Calculated properties

We ran WC on LuInScAlO₆ (#146) and found that its directionally averaged hole effective mass (harmonic mean) is 1.931 mₑ.
We ran PBEsol+D3 on the cadmium indium aluminum oxide CdInAlO₄ (#160) (+1% uniaxial strain parallel to [112̄0]) (remark: doubtful: the differences between the cells may be largely numerical noise or rounding) and found that its directionally averaged hole effective mass (harmonic mean) is 2.716 mₑ.
When fluorite ZrO₂ is calculated with RPBE, the directionally averaged hole effective mass (harmonic mean) is 0.713 mₑ.
When ordered Mo₀.₅W₀.₅S₂ (#187) (+1.6% equibiaxial strain in (0001)) is calculated with rev-vdW-DF2, the directionally averaged hole effective mass (harmonic mean) is 0.670 mₑ, the ΔE vs. the undeformed cell is 7.546 meV atom⁻¹ and the half-trace of the in-plane stress tensor (compression negative) is 4.291 GPa.
We ran MS2 on AlB₂N₃ (#8) (ε_biax = +2.4% in the (001) plane, all other strains zero) and found that its directionally averaged hole effective mass (harmonic mean) is 1.088 mₑ.
We ran SCAN on BaSrHfZrO₆ (#10) (under an applied pressure of 2 GPa) and found that its directionally averaged hole effective mass (harmonic mean) is 1.248 mₑ.
We ran DFT-PBE on ordered Mg₀.₅Zn₀.₅Se (#166) (remark: doubtful) and found that its directionally averaged hole effective mass (harmonic mean) is 0.567 mₑ.
We ran DFT-PBE on PbSi₂C₃ (#44) and found that its directionally averaged hole effective mass (harmonic mean) is 0.841 mₑ.